Calculations on NiCrVO6 (Cm) with r2SCAN+U yield a highest magnetic moment on any atom of 1.66 μ_B, a μ_0M of 0.00 T and an energy of the lowest non-ferromagnetic order relative to the ferromagnetic state of -55 meV per magnetic atom.

Calculations on Cr2O2(BO3) (C2/c) with DFT (PBE) yield a density of 4.44 g/cm^3, an E_compound − E_competing phases of 12 meV/atom, a cohesion energy of 5.82 eV per atom and a DOS at the Fermi level of 0.38 per eV per atom.

With r2SCAN meta-GGA, we obtain for BiHf2NbO8 (P1) a magnetic moment per atom of 0.00 μB/atom.

Calculations on YCr2Si2 (I4/mmm) with r2SCAN meta-GGA yield a density of 4.88 g/cm^3, an E_compound − E_competing phases of -89 meV/atom, a cohesion energy of 4.65 eV per atom and a DOS at the Fermi level of 0.43 per eV per atom.

Calculations on Rb2In3Sb3Te (Cm) with r2SCAN+rVV10 yield a density of 4.99 g/cm^3, an E_compound − E_competing phases of 59 meV/atom and a cohesion energy of 2.75 eV per atom.

Calculations on Cr4Fe5Ge2 (R-3m) with DFT (PBEsol) yield a magnetic moment per atom of 0.32 μB/atom.

With r2SCAN+D4, we obtain for tetraphosphorus nonaoxide (R3m) a computed lowest direct bandgap of 6.64 eV.

Calculations on KTlCuFeS3 (P2/c) with r2SCAN meta-GGA yield a formation energy per atom of -0.65 eV per atom.

With HSE06 hybrid DFT, we obtain for Li4NbS2Cl3 (P6_3/mmc) a computed lowest direct bandgap of 1.64 eV.

Calculations on TiPdAs (Pnma) with DFT (PBE) yield a magnetic moment per atom of 0.00 μB/atom.

Calculations on HfSeS (R3m) with DFT-LDA yield a cell volume per atom of 22.8 Å³ per atom.

Calculations on C5H3N2Cl5 (P1) with r2SCAN meta-GGA yield a formation energy per atom of -0.11 eV per atom.

With an optimally tuned hybrid (PBE-based, with a spin-orbit correction), we obtain for γ-Sr2GeSe4 a computed difference between the minimum direct gap and the fundamental gap with the optimally tuned hybrid functional of 0.10 eV.

With r2SCAN meta-GGA, we obtain for Lu2PbC (P6_3/mmc) a formation energy per atom of -0.69 eV per atom.

Calculations on Cs2K2BeP2 (R-3m) with LAK yield a formation energy per atom of -0.51 eV per atom.

With DFT (PBE), we obtain for Hf2RuPdSb2 (I-42d) a density of 10.54 g/cm^3, an E_compound − E_competing phases of -108 meV/atom and a cohesion energy of 5.49 eV per atom.